Computed values

transition-state theory on r²SCAN+rVV10 gives tricarbonyl(trimethylenemethane)ruthenium adsorbed on a full inhibitor layer of (dimethylamino)trimethylsilane (bound by SiMe3(NMe2) → SiC3H9* + C2H6N*; 1.1 per nm²), less one molecule per cell, on Mo(110), with half a layer of O in threefold hollows (2×1) (1.82 nm² cell) (remark: not checked against measurements; with estimated vibrations) an Arrhenius activation energy for molecular desorption (250 °C) of 0.69 eV, a log10(ν<sub>des</sub> / s⁻¹) for desorption of the intact molecule at 250 °C of 17.6, a lg(k<sub>des</sub>/s⁻¹), molecular desorption, T = 150 °C of 9.4, a lg(k<sub>des</sub>/s⁻¹), molecular desorption, T = 250 °C of 10.9 and a lg(k<sub>des</sub>/s⁻¹), molecular desorption, T = 350 °C of 12.0.
rev-vdW-DF2//r²SCAN+rVV10 predicts that the reaction O-H* + Ru(C6H6)(chd) → O-Ru(C6H6)(chd·H)* (Ru(C6H6)(chd) = (benzene)(1,3-cyclohexadiene)ruthenium) on H/O/TiN(111) with a full O layer on the next-layer N sites and an H:O ratio of 1:3, H sitting on O (supercell area of 0.93 nm²) (remark: r2SCAN+rVV10 missed its lab check on barriers; a lower path may exist; the saddle may be that of another motion) has a reaction barrier from the adsorbed state of 1.53 eV and a ΔE‡ relative to the separated reactants of 0.71 eV.
HSE06-D3(BJ)//r²SCAN+rVV10 gives the reaction MoOCl4 → MoOCl3* + Cl* on SiO<sub>2</sub> (amorphous, 4.1 surface F per nm²) (supercell area of 1.45 nm²) (remark: not checked against measurements; one patch of a glass that a learned potential made; the slab has a lower form) a ΔE<sub>rxn</sub> (separated reactants → adsorbed products) of -1.11 eV.
transition-state theory on HSE06-D3(BJ)//r²SCAN+rVV10 predicts that the reaction O-H* + Si(nPr)Cl3 → O-Si(nPr)Cl2* + HCl (Si(nPr)Cl3 = trichloro(propyl)silane) on amorphous Al2O3 with 7.2 OH per nm² (1.11 nm² cell, gas at 10 Pa) (remark: r2SCAN+rVV10 missed its lab check on sticking probabilities; a lower path may exist; an adduct forms first, over the path's highest saddle; includes a surface proton's move; one patch of a glass that a learned potential made; other bonds change too; the slab has a lower form) has a log10 of the net turnover frequency in s⁻¹ at 150 °C, neglecting competing reactions of 4.2, a log10 of the net turnover frequency in s⁻¹ at 250 °C, neglecting competing reactions of 3.4, a log10 of the net turnover frequency in s⁻¹ at 350 °C, neglecting competing reactions of 2.6 and a log10 of the net turnover frequency in s⁻¹ at 450 °C, neglecting competing reactions of 1.9.
r²SCAN+rVV10 predicts that the reaction C8H18O3P* + H* → C8H18 + HO3P* at a full inhibitor layer of octylphosphonic acid (bound by OctPO3H2 + NH2* → PC8H18O3* + NH3; 4.3 per nm²) on amorphous Si<sub>3</sub>N<sub>4</sub> with 4.3 NH<sub>2</sub> and 4.3 NH per 100 Å² of surface (supercell area of 1.16 nm²) (remark: one patch of a glass that a learned potential made; the slab has a lower form) has a Bader charge on the reacting N atom in the transition state of -1.98 e, a Bader charge on the reacting H atom in the transition state of 0.33 e, a Bader charge on the reacting C atom in the transition state of -0.55 e and a Bader charge on the reacting P atom in the transition state of 3.53 e.
ωB97M-V//r²SCAN+rVV10 predicts that the reaction C5H10F3OSi* + H* → C5H11F3OSi at a full inhibitor layer of (dimethylamino)dimethyl(3,3,3-trifluoropropyl)silane (bound by SiMe2(C2H4CF3)(NMe2) + H* → SiC5H10F3* + C2H7N; 1.7 per nm²) on amorphous HfO2 with 6.7 OH per nm² (1.19 nm² cell) (remark: r2SCAN+rVV10 missed its lab check on layers' densities and losses; one patch of a glass that a learned potential made) has an energy barrier to reaction of 0.93 eV, a ΔE<sub>r</sub> (products adsorbed on the surface) of 0.83 eV, an overall reaction energy to the desorbed, non-interacting products of 2.57 eV and an energy cost of desorbing the volatile by-product of 1.74 eV.
transition-state theory on r²SCAN+rVV10 gives the reaction C2F3O2* → C2F3O* + O* at a full inhibitor layer of CF3COOH (bound by CF3COOH → C2O2F3* + ½ H2; 6.3 per nm²) on Ru(0001) (clean surface) (supercell area of 1.57 nm²) (remark: this method missed its lab check on layers' densities and losses; faster ways of decomposing weren't searched; the loss may only thin the layer; the product can fall back, so it assumes a further step that takes 1 s; the products may lie far above their lowest places; with estimated vibrations) a log10 of the net turnover frequency in s⁻¹ at 150 °C, neglecting competing reactions of -9.9, a log10 of the net turnover frequency in s⁻¹ at 250 °C, neglecting competing reactions of -8.0 and a log10 of the net turnover frequency in s⁻¹ at 350 °C, neglecting competing reactions of -6.8.
r²SCAN+rVV10 predicts that the reaction MoO2Cl2 → MoO2Cl* + Cl* on Rh(111) (clean surface) (supercell area of 0.99 nm²) (remark: not checked against measurements; r2SCAN+rVV10's magnetism here may be an artefact) has a reaction energy with the products still adsorbed and the surface annealed, referenced to the separated reactants of -3.19 eV.
transition-state theory on r²SCAN+rVV10 gives the reaction HfCl4 → HfCl3* + Cl* at a full inhibitor layer of imidazole (bound by imidazole → C3H3N2* + ½ H2; 6.1 per nm²), less one molecule per cell, on W(110) (clean surface) (supercell area 1.48 nm², p<sub>gas</sub> = 10 Pa) (remark: not checked against measurements; an unconfirmed saddle; the inhibitors move aside, over an unknown barrier; with estimated vibrations) an Arrhenius activation energy of the surface reaction starting from the adsorbed state at 250 °C of 0.21 eV, a log10 of the pre-exponential factor for the reaction from the adsorbed state in s⁻¹ at 250 °C of 13.1, a log10 of the forward rate constant from the adsorbed state (s⁻¹) at 250 °C of 11.1, a base-10 logarithm of the reverse rate coefficient in s⁻¹ at 250 °C of 9.5 and a log10 of the gross forward rate per site in s⁻¹ at 250 °C, not corrected for the reverse reaction of 4.1.
transition-state theory on r²SCAN+rVV10 gives the reaction Ru(dmbd)(CO)2* + H2 → Ru(dmbd)(CO)(H2)* + CO on Si(100)-(2×1), with one H on each dimer atom, carrying the product of Ru(dmbd)(CO)3 → Ru(dmbd)(CO)2* + CO (supercell area 1.18 nm², p<sub>gas</sub> = 10 Pa) (remark: not checked against measurements; other bonds change too) a log10 of the net turnover frequency in s⁻¹ at 150 °C, neglecting competing reactions of -18.5, a log10 of the net turnover frequency in s⁻¹ at 250 °C, neglecting competing reactions of -14.1, a log10 of the net turnover frequency in s⁻¹ at 350 °C, neglecting competing reactions of -11.1 and a log10 of the net turnover frequency in s⁻¹ at 450 °C, neglecting competing reactions of -8.9.
r²SCAN+rVV10 predicts that the reaction [C2H5O]* + MoO2Cl2 → Cl* + [C2H5O]MoO2Cl at a full inhibitor layer of ethanol (bound by EtOH + OH* → C2H5O* + H2O; 3.4 per nm²), less one molecule per cell, on amorphous MoO3 with 4.1 OH per nm² (a model of molybdenum's native oxide) (1.46 nm² cell) (remark: not checked against measurements; from a constrained structure, not a true saddle; one patch of a glass that a learned potential made; the constraint may raise the top; the products lie above the transition state) has a ΔE‡ relative to the separated reactants of -0.56 eV.
transition-state theory on rev-vdW-DF2//r²SCAN+rVV10 predicts that the reaction Ir(MeCp)(chd) → C12H14Ir* + H* (by C-H scission; Ir(MeCp)(chd) = (1,3-cyclohexadiene)(methylcyclopentadienyl)iridium) at a full inhibitor layer of aniline (bound by aniline → C6H6N* + ½ H2; 5.4 per nm²), less one molecule per cell, on bare Cu(111) (1.48 nm² cell, gas at 10 Pa) (remark: not checked against measurements; assumes that the H is carried off; with estimated vibrations) has a log10 of the net turnover frequency in s⁻¹ at 150 °C, neglecting competing reactions of -28.2, a log10 of the net turnover frequency in s⁻¹ at 250 °C, neglecting competing reactions of -23.0 and a log10 of the net turnover frequency in s⁻¹ at 350 °C, neglecting competing reactions of -19.4.
optB88-vdW//r²SCAN+rVV10 gives tricarbonyl(trimethylenemethane)ruthenium adsorbed on bare NiAl(110) (0.92 nm² cell) (remark: not checked against measurements; the adsorbed molecule has a nearly broken bond) a molecular adsorption energy (negative if bound) of -1.05 eV.
transition-state theory on rev-vdW-DF2//r²SCAN+rVV10 predicts that H2 adsorbed on hydroxylated monoclinic ZrO2(-111), with 4.5 bridging OH per nm², carrying the product of O-H* + RuCpEt(CO)2 → O-RuEt(CO)2* + CpH (1.33 nm² cell, gas at 10 Pa) (remark: not checked against measurements; the reference surface relaxed to a lower form) has a base-10 logarithm of the equilibrium fractional coverage of the intact adsorbate at 250 °C, without reactions of -7.5.
transition-state theory on rev-vdW-DF2//r²SCAN+rVV10 gives the reaction Hf(NMe2)4 → C8H23HfN4* + H* (by C-H scission; Hf(NMe2)4 = tetrakis(dimethylamido)hafnium) at a full inhibitor layer of pyridine (bound by pyridine → C5H4N* + ½ H2; 4.2 per nm²), less one molecule per cell, on Pt(111) (clean surface) (supercell area 1.67 nm², p<sub>gas</sub> = 10 Pa) (remark: not checked against measurements; assumes that the H is carried off; with estimated vibrations) a log10 of the net turnover frequency in s⁻¹ at 150 °C, neglecting competing reactions of -9.1, a log10 of the net turnover frequency in s⁻¹ at 250 °C, neglecting competing reactions of -8.6 and a log10 of the net turnover frequency in s⁻¹ at 350 °C, neglecting competing reactions of -8.1.
transition-state theory on HSE06-D3(BJ)//r²SCAN+rVV10 predicts that H2 adsorbed on amorphous Ta2O5 with 4.7 OH per nm², carrying the product of O-H* + Ru(dmpd)2 → O-Ru(dmpd)* + Hdmpd (1.27 nm² cell) (remark: not checked against measurements; one patch of a glass that a learned potential made; the precursor's own reaction is doubtful; the reference surface relaxed to a lower form; the slab has a lower form) has an Arrhenius activation energy for molecular desorption (250 °C) of 0.33 eV, a lg(k<sub>des</sub>/s⁻¹), molecular desorption, T = 150 °C of 11.7, a lg(k<sub>des</sub>/s⁻¹), molecular desorption, T = 250 °C of 12.5 and a lg(k<sub>des</sub>/s⁻¹), molecular desorption, T = 350 °C of 13.0.
transition-state theory on HSE06-D3(BJ)//r²SCAN+rVV10 gives the reaction MoH2(C5H5)* + H2 → MoH3(C5H5)* + H* (with that H on an atom that held the fragment) on amorphous WO3 with 4.1 OH per nm² (a model of tungsten's native oxide), carrying the product of O-H* + MoCp2H2 → O-MoH2(C5H5)* + CpH (supercell area 1.46 nm², p<sub>gas</sub> = 10 Pa) (remark: not checked against measurements; a higher saddle may lie on the way; an unconfirmed saddle; its electronic state is in doubt; one patch of a glass that a learned potential made) an Arrhenius activation energy of the surface reaction starting from the adsorbed state at 250 °C of 0.77 eV, a log10 of the forward rate constant from the adsorbed state (s⁻¹) at 250 °C of 3.3, a base-10 logarithm of the reverse rate coefficient in s⁻¹ at 250 °C of 1.8 and a log10 of the gross forward rate per site in s⁻¹ at 250 °C, not corrected for the reverse reaction of -4.5.